(100)-oriented CaFeGe2Ir surface (I-4m2, no. 119), 8.1 Å film by PET-OMat-S (machine-learned potential) => surface energy 1.30 J/m²
(100)-oriented LaNbOP surface (P4/nmm, no. 129), 12.0 Å film by HISS (remark: doubtful: it includes the strain energy of another functional's geometry) => surface energy 1.48 J/m²
(010)-oriented ordered K0.6Na0.4I surface (Immm, no. 71), 10.3 Å film by GAM (remark: doubtful: it includes the strain energy of another functional's geometry) => surface energy 0.09 J/m²
(100)-oriented AgAlMg6 surface (I4/mmm, no. 139), 11.2 Å film by MACE-MPA-0 (machine-learned potential) => surface energy 0.70 J/m²